Computed values

## the aqueous cleavage of the Si-Si bond of SiH-Si across the dimer of a nine-atom cage cut from Si(100) and capped with H (a cluster model of silicon) by F⁻, 3 further explicit waters, etchant at 1 mol/L, associative path
ωB97M-V/SMD//B3LYP-D4 results
remark: this method missed its lab check
ΔG<sub>RC</sub> relative to isolated reactants (T = 25 °C): 31.5 kJ/mol
relative Gibbs energy of TS1 (Si-F formation, 25 °C, separated reactants taken as zero): 70.9 kJ/mol
G(first intermediate, adduct) − G(separated reactants) at 25 °C: 50.6 kJ/mol
Gibbs free energy change at 25 °C from the separated reactants to the second intermediate, with the bond broken and a new group bonded to the central atom: 57.2 kJ/mol
free energy of the third intermediate, with the bond cleaved and a new group attached to the centre, with respect to the isolated reactants at 25 °C: 66.8 kJ/mol
Gibbs free energy of the fourth transition state (H transfer) relative to the separated reactants at 25 °C: 82.7 kJ/mol

## oxidation of the Ge–Sn bond in the GeSn cluster model GeH<sub>3</sub>-SnH<sub>3</sub> by HO<sub>2</sub>⁻ in water, extra explicit H2O: 3, etchant: 1 mol/L, mechanism: one-step oxidation
LC-ωPBE-D3(BJ)/SMD//B3LYP-D4 results
remark: this method missed its lab check
ΔG<sub>RC</sub> relative to isolated reactants (T = 25 °C): 16.5 kJ/mol
Gibbs energy of the transition state relative to the separated reactants (Ge-O forms, Sn-O forms, Ge-Sn breaks, O-O breaks and H transfer, 25 °C): 134.0 kJ/mol
Gibbs free energy of the product complex relative to the separated reactants at 25 °C: -323.3 kJ/mol

## the aqueous cleavage of the Si-N bond of Si(NH2)2F-NHSiH3 (a cluster model of silicon nitride) by H3PO4, 6 further explicit waters, etchant at 1 mol/L, associative path
r2SCAN-D4/SMD//B3LYP-D4 results
remark: this method missed its lab check
ΔG<sub>RC</sub> relative to isolated reactants (T = 25 °C): -3.5 kJ/mol
relative Gibbs energy of TS1 (Si-O formation, 25 °C, separated reactants taken as zero): 3.4 kJ/mol
G(first intermediate, adduct) − G(separated reactants) at 25 °C: -49.6 kJ/mol
ΔG(separated reactants → TS2) at 25 °C (H transfer): -48.4 kJ/mol
free energy of intermediate 2 (an adduct) with respect to the isolated reactants at 25 °C: -71.4 kJ/mol
TS3 free energy referenced to the free reactants (Si-O bond making, 25 °C): -37.9 kJ/mol

## the aqueous cleavage of the Ga-P bond of Ga(OH)2(H2O)-PH2 (a cluster model of GaP) by HF, 3 further explicit waters, etchant at 1 mol/L, a path on which the metal first binds the new group
DLPNO-CCSD(T)/CBS//B3LYP-D4 plus ωB97M-V/SMD solvation results
remark: this method missed its lab check; includes the metal's uptake of water; the metal may hold too few waters
ΔG<sub>RC</sub> relative to isolated reactants (T = 25 °C): -2.6 kJ/mol
Gibbs energy of the first transition state relative to the separated reactants (Ga-F forms, Ga-O breaks and 3 H transfers, 25 °C): 33.2 kJ/mol
Gibbs free energy of the first intermediate (bond intact, new non-water ligand on the metal) relative to the separated reactants at 25 °C: -26.5 kJ/mol
ΔG(separated reactants → TS2) at 25 °C (H transfer): 50.8 kJ/mol
Gibbs energy of the 2nd intermediate with respect to the infinitely separated reactants at 25 °C (bond retained, new group other than water coordinated to the metal): -5.2 kJ/mol
Gibbs free energy of the product complex relative to the separated reactants at 25 °C: -26.6 kJ/mol

## Si–O bond cleavage in the silicon oxynitride cluster model Si(NHSiH<sub>3</sub>)<sub>2</sub>(OH)-OSiH<sub>3</sub> by HF<sub>2</sub>⁻ in aqueous solution, 3 additional explicit water molecules, 1 M etchant, associative mechanism
PBE0-D3(BJ)/SMD//B3LYP-D4 results
remark: this method missed its lab check
ΔG<sub>RC</sub> relative to isolated reactants (T = 25 °C): 16.8 kJ/mol
relative Gibbs energy of TS1 (Si-F formation, 25 °C, separated reactants taken as zero): 48.7 kJ/mol
Gibbs free energy of the intermediate (adduct) relative to the separated reactants at 25 °C: 30.7 kJ/mol
Gibbs energy of the Si–O cleavage/H-transfer transition state TS2 at 25 °C relative to the reactants at infinite separation: 53.4 kJ/mol
Gibbs free energy of the product complex relative to the separated reactants at 25 °C: 13.7 kJ/mol

## the aqueous cleavage of the Si-Si bond of SiH2(SiH3)-SiH3 (a cluster model of silicon) by F⁻, 3 further explicit waters, etchant at 1 mol/L, associative path
ωB97M-V/SMD//B3LYP-D4 results
remark: this method missed its lab check
ΔG<sub>RC</sub> relative to isolated reactants (T = 25 °C): 35.6 kJ/mol
relative Gibbs energy of TS1 (Si-F formation, 25 °C, separated reactants taken as zero): 66.8 kJ/mol
G(first intermediate, adduct) − G(separated reactants) at 25 °C: 59.1 kJ/mol
Gibbs free energy change at 25 °C from the separated reactants to the second intermediate, with the bond broken and a new group bonded to the central atom: 93.2 kJ/mol
free energy of the third transition state (Si–O bond forming, hydrogen transfer) with respect to the isolated reactants at 25 °C: 97.1 kJ/mol
Gibbs free energy of the product complex relative to the separated reactants at 25 °C: -33.2 kJ/mol

## the aqueous cleavage of the Ge-O bond of GeCl2(OH)-OGeH3 (a cluster model of GeO2) by OH⁻, 3 further explicit waters, etchant at 1 mol/L, associative path
ωB97M-V/SMD//B3LYP-D4 results
remark: this method missed its lab check
ΔG<sub>RC</sub> relative to isolated reactants (T = 25 °C): -22.9 kJ/mol
G(TS1) − ΣG(isolated reactants) at 25 °C (Ge–O bond formation and 2 H transfers): 15.0 kJ/mol
G(first intermediate, adduct) − G(separated reactants) at 25 °C: -64.2 kJ/mol
Gibbs energy of the Ge–O bond-forming transition state (TS2) at 25 °C measured from the reactants at infinite separation: -30.8 kJ/mol
free energy of intermediate 2 (an adduct) with respect to the isolated reactants at 25 °C: -37.0 kJ/mol
ΔG‡ of TS3 (step with 3 H transfers) with respect to the separated reactants at 25 °C: -6.7 kJ/mol

## aqueous oxidation of the Si-Si bond of SiH(OSiH3)2-SiH3 (a cluster model of silicon's native oxide) by H2O2, 3 extra explicit H2O, [etchant] = 1 M, multistep oxidation pathway
ωB97M-V/C-PCM//B3LYP-D4 results
remark: this method missed its lab check
ΔG<sub>RC</sub> relative to isolated reactants (T = 25 °C): 36.4 kJ/mol
Gibbs free energy of the intermediate (adduct) relative to the separated reactants at 25 °C: 75.9 kJ/mol
TS2 free energy relative to the sum of the isolated reactants (Si-O forms as Si-Si and O-O break with H transfer, T = 25 °C): 110.1 kJ/mol
Gibbs free energy of the product complex relative to the separated reactants at 25 °C: -519.8 kJ/mol

## the aqueous cleavage of the Si-N bond of Si(NH2)F2-NH2 (a cluster model of silicon nitride) by OH⁻, 3 further explicit waters, etchant at 1 mol/L, associative path
ωB97M-V/C-PCM//B3LYP-D4 results
remark: this method missed its lab check
ΔG<sub>RC</sub> relative to isolated reactants (T = 25 °C): 31.3 kJ/mol
activation free energy ΔG‡ from the isolated reactants to TS1 at 25 °C (H transfer with formation of the Si-O bond): 41.6 kJ/mol
G(first intermediate, adduct) − G(separated reactants) at 25 °C: -37.1 kJ/mol
ΔG(separated reactants → TS2) at 25 °C (H transfer): -14.6 kJ/mol
free energy of intermediate 2 (an adduct) with respect to the isolated reactants at 25 °C: -26.7 kJ/mol
Gibbs energy ΔG at 25 °C of transition state 3 (silicon–nitrogen bond cleavage accompanied by hydrogen transfer) referenced to infinitely separated reactants: -15.6 kJ/mol

## Si–N bond scission by NH<sub>4</sub>⁺/HF<sub>2</sub>⁻ in water for the Si(NHSiH<sub>3</sub>)<sub>2</sub>(OH)-NHSiH<sub>3</sub> cluster model of silicon nitride, extra explicit H2O: 3, etchant: 1 mol/L, preassociated, mechanism: associative
ωB97M-V/C-PCM//B3LYP-D4 results
remark: this method missed its lab check
ΔG<sub>RC</sub> relative to isolated reactants (T = 25 °C): 40.6 kJ/mol
relative Gibbs energy of TS1 (Si-F formation, 25 °C, separated reactants taken as zero): 65.2 kJ/mol
Gibbs free energy of the intermediate (adduct) relative to the separated reactants at 25 °C: 9.6 kJ/mol
ΔG‡(TS2) with respect to the separated reactants for Si–N bond scission at 25 °C: 9.8 kJ/mol
Gibbs free energy of the product complex relative to the separated reactants at 25 °C: -33.2 kJ/mol

## the aqueous cleavage of the Ti-O bond of Ti(OH)3-OTi(OH)3 (a cluster model of TiO2) by HBr, 3 further explicit waters, etchant at 1 mol/L, its parts already together, a path on which the metal first binds the new group
ωB97M-V/C-PCM//B3LYP-D4 results
remark: this method missed its lab check; includes the metal's uptake of water; the metal may hold too few waters; forms with a further bridge, which can be much lower, were left out
ΔG<sub>RC</sub> relative to isolated reactants (T = 25 °C): -23.5 kJ/mol
activation free energy ΔG‡ from the isolated reactants to TS1 at 25 °C (H transfer with formation of the Ti-Br bond): 36.3 kJ/mol
Gibbs free energy of the intermediate (bond intact, new non-water ligand on the metal) relative to the separated reactants at 25 °C: 5.0 kJ/mol
ΔG‡(TS2) with respect to the separated reactants for Ti–O bond scission at 25 °C: 32.4 kJ/mol
Gibbs free energy of the product complex relative to the separated reactants at 25 °C: 28.3 kJ/mol

## reaction of liquid water with GeH(SiH<sub>3</sub>)(OH)-H (a cluster model of SiGe) that breaks the Ge-H bond, direct reaction in pure water with 3 more waters included explicitly, no intermediate adduct
ωB97M-V/C-PCM//B3LYP-D4 results
remark: this method missed its lab check
ΔG<sub>RC</sub> relative to isolated reactants (T = 25 °C): 16.8 kJ/mol
Gibbs free energy of activation for Ge–O bond formation, Ge–H bond cleavage and 3 H transfers at 25 °C relative to the separated reactants: 170.7 kJ/mol
Gibbs free energy of the product complex relative to the separated reactants at 25 °C: -5.4 kJ/mol

## wet-etch step in which aqueous HF<sub>2</sub>⁻ breaks the Si-O bond of the SiO<sub>2</sub> cluster model Si(OSiH<sub>3</sub>)F<sub>2</sub>-OSiH<sub>3</sub>, 3 additional explicit water molecules, 1 M etchant, associative mechanism
r2SCAN-D4/SMD//B3LYP-D4 results
remark: this method missed its lab check
ΔG<sub>RC</sub> relative to isolated reactants (T = 25 °C): 21.6 kJ/mol
G(first intermediate, adduct) − G(separated reactants) at 25 °C: -2.3 kJ/mol
Gibbs free energy of TS2 (Si–F bond formation and 3 H transfers) relative to the separated reactants at 25 °C: 18.7 kJ/mol
free energy of intermediate 2 (an adduct) with respect to the isolated reactants at 25 °C: -7.8 kJ/mol
Gibbs energy of the third reaction intermediate (adduct) minus the summed Gibbs energies of the individual reactants at 25 °C: -10.4 kJ/mol
ΔG(TS3, Si–O cleavage) vs. separated reactants at 25 °C: 1.2 kJ/mol

## the aqueous cleavage of the Si-N bond of Si(NH2)2F-N(SiH3)2 (a cluster model of silicon nitride) by water, 3 further explicit waters, in pure water, associative path
ωB97M-V/C-PCM//B3LYP-D4 results
remark: this method missed its lab check
ΔG<sub>RC</sub> relative to isolated reactants (T = 25 °C): 27.2 kJ/mol
G(first intermediate, adduct) − G(separated reactants) at 25 °C: 50.9 kJ/mol
free energy at 25 °C of the second activated complex (3 hydrogen transfers) relative to the sum of the individual reactant free energies: 73.2 kJ/mol
free energy of intermediate 2 (an adduct) with respect to the isolated reactants at 25 °C: -2.5 kJ/mol
ΔG(TS3, H transfer) vs. separated reactants at 25 °C: 34.9 kJ/mol
Gibbs energy of the third reaction intermediate (adduct) minus the summed Gibbs energies of the individual reactants at 25 °C: 36.4 kJ/mol

## the aqueous cleavage of the Si-N bond of Si(NHSiH3)(NH2)2-NH2 (a cluster model of silicon nitride) by water (helped by H3PO4), 3 further explicit waters, etchant at 1 mol/L, associative path
LC-ωPBE-D3(BJ)/SMD//B3LYP-D4 results
remark: this method missed its lab check
ΔG<sub>RC</sub> relative to isolated reactants (T = 25 °C): -17.7 kJ/mol
relative Gibbs energy of TS1 (Si-O formation, 25 °C, separated reactants taken as zero): 6.5 kJ/mol
G(first intermediate, adduct) − G(separated reactants) at 25 °C: -24.0 kJ/mol
free energy of intermediate 2 (an adduct) with respect to the isolated reactants at 25 °C: -68.3 kJ/mol
ΔG(TS3, Si–N cleavage) vs. separated reactants at 25 °C: -34.8 kJ/mol
Gibbs free energy of the product complex relative to the separated reactants at 25 °C: -75.7 kJ/mol

## H<sub>3</sub>PO<sub>4</sub>-assisted aqueous reaction of H2O with the ring cluster Si(OH)<sub>2</sub>NH(SiH<sub>2</sub>NH) (a model of silicon nitride) that breaks the Si–N bond of Si(OH)<sub>2</sub>-NH, 3 additional explicit water molecules, 1 M etchant, associative mechanism
r2SCAN-D4/SMD//B3LYP-D4 results
remark: this method missed its lab check
ΔG<sub>RC</sub> relative to isolated reactants (T = 25 °C): -4.9 kJ/mol
relative Gibbs energy of TS1 (Si-O formation, 25 °C, separated reactants taken as zero): 10.1 kJ/mol
G(first intermediate, adduct) − G(separated reactants) at 25 °C: -35.7 kJ/mol
free energy of intermediate 2 (an adduct) with respect to the isolated reactants at 25 °C: -28.9 kJ/mol
Gibbs free energy ΔG at 25 °C of the second transition state, involving cleavage of the Si–N bond and 2 hydrogen transfers, referenced to infinitely separated reactants: -32.8 kJ/mol
Gibbs free energy of the product complex relative to the separated reactants at 25 °C: -113.1 kJ/mol

## aqueous cleavage of the Si-Cl bond of Si(SiH3)3-Cl (a cluster model of silicon after a halogen's etch) by HO2⁻ (keeping its O-O bond), 3 additional explicit water molecules, 1 M etchant, associative mechanism
r2SCAN-D4/SMD//B3LYP-D4 results
remark: this method missed its lab check
ΔG<sub>RC</sub> relative to isolated reactants (T = 25 °C): 36.0 kJ/mol
Gibbs free energy of the intermediate (adduct) relative to the separated reactants at 25 °C: 9.6 kJ/mol
Gibbs energy of the Si–Cl cleavage/H-transfer transition state TS2 at 25 °C relative to the reactants at infinite separation: 14.5 kJ/mol
Gibbs free energy of the product complex relative to the separated reactants at 25 °C: -58.8 kJ/mol

## aqueous Si–N cleavage in a silicon nitride cluster model (ring Si(OH)<sub>2</sub>NH(SiH<sub>2</sub>NH)<sub>3</sub>, site Si(OH)<sub>2</sub>-NH, etching species HF<sub>2</sub>⁻), 3 additional explicit water molecules, 1 M etchant, associative mechanism
PBE0-D3(BJ)/SMD//B3LYP-D4 results
remark: this method missed its lab check
ΔG<sub>RC</sub> relative to isolated reactants (T = 25 °C): 11.8 kJ/mol
relative Gibbs energy of TS1 (Si-F formation, 25 °C, separated reactants taken as zero): 49.2 kJ/mol
G(first intermediate, adduct) − G(separated reactants) at 25 °C: 35.7 kJ/mol
free energy at 25 °C of the second activated complex (2 hydrogen transfers) relative to the sum of the individual reactant free energies: 55.0 kJ/mol
free energy of intermediate 2 (an adduct) with respect to the isolated reactants at 25 °C: 20.2 kJ/mol
Gibbs energy of the third reaction intermediate (adduct) minus the summed Gibbs energies of the individual reactants at 25 °C: 26.1 kJ/mol

## Si–N bond scission by aqueous HF/H<sub>3</sub>PO<sub>4</sub> in the SiN_x model cluster SiF<sub>3</sub>-N(SiH<sub>3</sub>)<sub>2</sub>, extra explicit H2O: 3, etchant: 1 mol/L, preassociated, mechanism: associative
LC-ωPBE-D3(BJ)/SMD//B3LYP-D4 results
remark: this method missed its lab check
ΔG<sub>RC</sub> relative to isolated reactants (T = 25 °C): 30.7 kJ/mol
activation free energy ΔG‡ from the isolated reactants to TS1 at 25 °C (H transfer with formation of the Si-F bond): 33.5 kJ/mol
G(first intermediate, adduct) − G(separated reactants) at 25 °C: 7.7 kJ/mol
free energy at 25 °C of the second activated complex (2 hydrogen transfers) relative to the sum of the individual reactant free energies: 25.3 kJ/mol
free energy of intermediate 2 (an adduct) with respect to the isolated reactants at 25 °C: 4.6 kJ/mol
TS3 free energy referenced to the free reactants (Si-O bond making, 25 °C): 15.7 kJ/mol

## cleavage of the Si–Ge bond by aqueous F⁻ in the SiH<sub>2</sub>(GeH<sub>3</sub>)-GeH<sub>3</sub> cluster model of SiGe, 3 additional explicit water molecules, 1 M etchant, associative mechanism
ωB97M-V/SMD//B3LYP-D4 results
remark: this method missed its lab check
ΔG<sub>RC</sub> relative to isolated reactants (T = 25 °C): 34.7 kJ/mol
relative Gibbs energy of TS1 (Si-F formation, 25 °C, separated reactants taken as zero): 55.6 kJ/mol
G(first intermediate, adduct) − G(separated reactants) at 25 °C: 48.2 kJ/mol
Gibbs free energy change at 25 °C from the separated reactants to the second intermediate, with the bond broken and a new group bonded to the central atom: 68.1 kJ/mol
free energy of the third intermediate, with the bond cleaved and a new group attached to the centre, with respect to the isolated reactants at 25 °C: 65.7 kJ/mol
Gibbs free energy of the fourth transition state (H transfer) relative to the separated reactants at 25 °C: 77.5 kJ/mol

## reaction of liquid water with Ge(SiH<sub>3</sub>)<sub>2</sub>F-H (a cluster model of SiGe) that breaks the Ge-H bond, associative reaction in pure water with 3 more waters included explicitly
ωB97M-V/SMD//B3LYP-D4 results
remark: this method missed its lab check
ΔG<sub>RC</sub> relative to isolated reactants (T = 25 °C): 16.0 kJ/mol
Gibbs free energy of the intermediate (adduct) relative to the separated reactants at 25 °C: 14.0 kJ/mol
ΔG(TS2) vs. separated reactants (Ge-H breaks, 4 H transfers, 25 °C): 135.5 kJ/mol
Gibbs free energy of the product complex relative to the separated reactants at 25 °C: 3.1 kJ/mol

## Si–O bond cleavage in the silicon oxynitride cluster model SiF<sub>3</sub>-OSi(NH<sub>2</sub>)<sub>3</sub> by HF<sub>2</sub>⁻ in aqueous solution, 3 additional explicit water molecules, 1 M etchant, associative mechanism
ωB97M-V/C-PCM//B3LYP-D4 results
remark: this method missed its lab check
ΔG<sub>RC</sub> relative to isolated reactants (T = 25 °C): 30.2 kJ/mol
G(first intermediate, adduct) − G(separated reactants) at 25 °C: -23.6 kJ/mol
Gibbs energy of the Si–F bond-forming transition state (TS2) at 25 °C measured from the reactants at infinite separation: 6.8 kJ/mol
free energy of intermediate 2 (an adduct) with respect to the isolated reactants at 25 °C: -31.4 kJ/mol
ΔG‡ of TS3 (step with 3 H transfers) with respect to the separated reactants at 25 °C: -0.7 kJ/mol
Gibbs energy of the third reaction intermediate (adduct) minus the summed Gibbs energies of the individual reactants at 25 °C: -35.9 kJ/mol

## the aqueous cleavage of the Si-H bond of SiH(GeH3)F-H (a cluster model of SiGe) by F⁻, 3 further explicit waters, etchant at 1 mol/L, associative path
ωB97M-V/C-PCM//B3LYP-D4 results
remark: this method missed its lab check
ΔG<sub>RC</sub> relative to isolated reactants (T = 25 °C): 48.2 kJ/mol
Gibbs free energy of the intermediate (adduct) relative to the separated reactants at 25 °C: -4.9 kJ/mol
Gibbs energy of the second transition state relative to the separated reactants (Si-O forms, Si-H breaks and 2 H transfers, 25 °C): 92.6 kJ/mol
Gibbs free energy of the product complex relative to the separated reactants at 25 °C: -94.6 kJ/mol

## wet-etch step in which HF and H<sub>3</sub>O⁺ in water jointly break the Sc-N bond of the ScN cluster model Sc(OH)<sub>2</sub>(H<sub>2</sub>O)-NHSc(OH)<sub>2</sub>(H<sub>2</sub>O), with 3 extra waters treated explicitly, 1 mol L⁻¹ preassembled etchant, metal first coordinates the incoming group
PBE0-D3(BJ)/SMD//B3LYP-D4 results
remark: this method missed its lab check; includes the metal's uptake of water; the metal may hold too few waters; forms with a further bridge, which can be much lower, were left out
ΔG<sub>RC</sub> relative to isolated reactants (T = 25 °C): -135.8 kJ/mol
relative Gibbs energy of TS1 (Sc-F formation, 25 °C, separated reactants taken as zero): -100.5 kJ/mol
Gibbs free energy of the intermediate (bond intact, new non-water ligand on the metal) relative to the separated reactants at 25 °C: -163.1 kJ/mol
Gibbs free energy of the product complex relative to the separated reactants at 25 °C: -197.1 kJ/mol

## germanium Ge-Ge bond oxidation (aqueous, oxidizer HOCl, cluster model Ge(GeH<sub>3</sub>)(OH)<sub>2</sub>-GeH<sub>3</sub>), 3 extra explicit H2O, [etchant] = 1 M, multistep oxidation pathway
ωB97M-V/C-PCM//B3LYP-D4 results
remark: this method missed its lab check
ΔG<sub>RC</sub> relative to isolated reactants (T = 25 °C): 14.2 kJ/mol
G(TS1) − ΣG(isolated reactants) at 25 °C (Ge–O bond formation and 3 H transfers): 76.2 kJ/mol
Gibbs free energy of the intermediate (adduct) relative to the separated reactants at 25 °C: 22.6 kJ/mol
Gibbs energy of the second transition state relative to the separated reactants (Ge-O forms, Ge-Ge breaks and O-Cl breaks, 25 °C): 106.2 kJ/mol
Gibbs free energy of the product complex relative to the separated reactants at 25 °C: -288.7 kJ/mol

## aqueous cleavage of the Si-O bond of SiH2(SiH3)-OH (a cluster model of silicon) by HF with H3O⁺, extra explicit H2O: 3, etchant: 1 mol/L, preassociated, mechanism: associative
DLPNO-CCSD(T)/CBS//B3LYP-D4 plus ωB97M-V/SMD solvation results
remark: this method missed its lab check
ΔG<sub>RC</sub> relative to isolated reactants (T = 25 °C): 26.2 kJ/mol
G(TS1) − ΣG(isolated reactants) at 25 °C (Si–F bond formation and 2 H transfers): 55.4 kJ/mol
Gibbs free energy of the intermediate (adduct) relative to the separated reactants at 25 °C: 14.4 kJ/mol
Gibbs free energy of the product complex relative to the separated reactants at 25 °C: -1.1 kJ/mol

## aqueous cleavage of the Si-N bond of Si(NH2)2F-NHSiH3 (a cluster model of silicon nitride) by water (helped by acetic acid), 3 additional explicit water molecules, 1 M etchant, associative mechanism
ωB97M-V/C-PCM//B3LYP-D4 results
remark: this method missed its lab check
ΔG<sub>RC</sub> relative to isolated reactants (T = 25 °C): 26.9 kJ/mol
relative Gibbs energy of TS1 (Si-O formation, 25 °C, separated reactants taken as zero): 36.0 kJ/mol
G(first intermediate, adduct) − G(separated reactants) at 25 °C: 13.5 kJ/mol
free energy of intermediate 2 (an adduct) with respect to the isolated reactants at 25 °C: -21.4 kJ/mol
ΔG(TS3, H transfer) vs. separated reactants at 25 °C: 15.5 kJ/mol
Gibbs energy of the third reaction intermediate (adduct) minus the summed Gibbs energies of the individual reactants at 25 °C: -10.7 kJ/mol

## Si–Si backbond cleavage by aqueous OH⁻ at SiH-Si in the H-terminated Si9 dimer cluster model of Si(100), 3 additional explicit water molecules, 1 M etchant, associative mechanism
PBE0-D3(BJ)/SMD//B3LYP-D4 results
remark: this method missed its lab check
ΔG<sub>RC</sub> relative to isolated reactants (T = 25 °C): 32.9 kJ/mol
relative Gibbs energy of TS1 (Si-O formation, 25 °C, separated reactants taken as zero): 54.3 kJ/mol
G(first intermediate, adduct) − G(separated reactants) at 25 °C: 35.5 kJ/mol
ΔG(separated reactants → TS2) for Si–Si bond cleavage at 25 °C: 54.0 kJ/mol
Gibbs free energy change at 25 °C from the separated reactants to the second intermediate, with the bond broken and a new group bonded to the central atom: 35.8 kJ/mol
ΔG(TS3, H transfer) vs. separated reactants at 25 °C: 37.9 kJ/mol

## Si-O acid hydrolysis in Si(OH)<sub>3</sub>-OPO(OH)<sub>2</sub> (cluster model of PSG, etchant: H<sub>3</sub>O⁺, solvent: water), 3 additional explicit water molecules, 1 M etchant, associative mechanism
PBE0-D3(BJ)/SMD//B3LYP-D4 results
remark: this method missed its lab check; probably too high, as the hydronium must stay beside the bond
ΔG<sub>RC</sub> relative to isolated reactants (T = 25 °C): -1.6 kJ/mol
G(first intermediate, adduct) − G(separated reactants) at 25 °C: 36.4 kJ/mol
free energy of intermediate 2 (an adduct) with respect to the isolated reactants at 25 °C: 48.9 kJ/mol
Gibbs free energy of the product complex relative to the separated reactants at 25 °C: 3.4 kJ/mol

## the aqueous cleavage of the Ge-Si bond of GeH(SiH3)F-SiH3 (a cluster model of SiGe) by F⁻, 3 further explicit waters, etchant at 1 mol/L, associative path
r2SCAN-D4/SMD//B3LYP-D4 results
remark: this method missed its lab check
ΔG<sub>RC</sub> relative to isolated reactants (T = 25 °C): 22.7 kJ/mol
relative Gibbs energy of TS1 (Ge-F formation, 25 °C, separated reactants taken as zero): 28.1 kJ/mol
G(first intermediate, adduct) − G(separated reactants) at 25 °C: 9.5 kJ/mol
Gibbs free energy change at 25 °C from the separated reactants to the second intermediate, with the bond broken and a new group bonded to the central atom: 135.1 kJ/mol
ΔG(TS3, H transfer) vs. separated reactants at 25 °C: 131.2 kJ/mol
Gibbs free energy of the product complex relative to the separated reactants at 25 °C: -0.1 kJ/mol

## Si–Ge bond oxidation by peracetic acid in water (Si(GeH<sub>3</sub>)<sub>2</sub>(OH)–GeH<sub>3</sub> cluster model of SiGe), 3 extra explicit H2O, [etchant] = 1 M, multistep oxidation pathway
ωB97M-V/SMD//B3LYP-D4 results
remark: this method missed its lab check
ΔG<sub>RC</sub> relative to isolated reactants (T = 25 °C): 18.7 kJ/mol
G(TS1) − ΣG(isolated reactants) at 25 °C (Si–O bond formation and 2 H transfers): 81.9 kJ/mol
Gibbs free energy of the intermediate (adduct) relative to the separated reactants at 25 °C: 75.7 kJ/mol
TS2 free energy at 25 °C referenced to infinitely separated reactants (Ge-O bond making, Si-Ge and O-O bond breaking): 87.9 kJ/mol
Gibbs free energy of the product complex relative to the separated reactants at 25 °C: -435.3 kJ/mol

## attack of aqueous HF on Si(GeH<sub>3</sub>)<sub>2</sub>(OH)–H (molecular model of SiGe) with Si–H bond rupture, 3 additional explicit water molecules, 1 M etchant, associative mechanism
r2SCAN-D4/SMD//B3LYP-D4 results
remark: this method missed its lab check
ΔG<sub>RC</sub> relative to isolated reactants (T = 25 °C): 12.4 kJ/mol
G(TS1) − ΣG(isolated reactants) at 25 °C (Si–F bond formation and 2 H transfers): 50.3 kJ/mol
Gibbs free energy of the intermediate (adduct) relative to the separated reactants at 25 °C: 47.6 kJ/mol
G<sub>rel</sub> of the second TS (Si–H bond rupture with H transfer, 25 °C, zero at the isolated reactants): 51.4 kJ/mol
Gibbs free energy of the product complex relative to the separated reactants at 25 °C: -72.1 kJ/mol